compound	system	method	remark	shortest edge of the pseudocubic cell [Å]	middle edge of the pseudocubic cell [Å]	longest edge of the pseudocubic cell [Å]
P42/nmc-phase ZrO2 whose cation sites are 6.25% Y and whose O sites are 1.56% vacant, the vacancies compensating the dopant	epitaxially strained to the (111) plane of the polar phase at -1% biaxial strain, in its own lowest-energy orientation, single Zr30Y2O63 SQS	r2SCAN+rVV10	not checked against measurements	5.081	5.092	5.187
monoclinic (P21/c) HfO2 with N on 3.12% of the anion sites and compensating vacancies on 1.56% of the O sites	clamped to the polar phase's (111) plane at 0% biaxial strain, in its own lowest orientation, Hf32O61N2 cell	PBEsol	not checked against measurements; the monoclinic phase is strongly distorted	5.057	5.160	5.377